Q: What does r²SCAN with HSE06's shift give for amorphous Si69La12Ca10P9 oxide (remark: a learned potential made the glass)?
A: The optical constant n at 633 nm is 1.590.

Task: estimate the r²SCAN with HSE06's shift result for In2O3–SnO2 glass (41.8 mol% In2O3, 58.2 mol% SnO2) (remark: a learned potential made the glass).
Answer: optical constant n at 633 nm 2.112